DFT results

We ran r2SCAN+rVV10 with HSE06 band edges on a H interstitial (H(i)) in trigonal HfMo2O8 in P-31c and found that its trap level Et − Ev (0/+) is 3.81 eV and its trap depth Ec − Et (0/+) is 0.85 eV.
When a substitutional O impurity at the As site (OAs) in AgAl3As2Se2 in P-4m2 is calculated with r2SCAN with HSE06 band edges, the trap level Et − Ev (0/+) is 1.21 eV, the trap depth Ec − Et (0/+) is 0.86 eV, the trap level Et − Ev (-/0) is 1.30 eV and the trap depth Ec − Et (-/0) is 0.76 eV.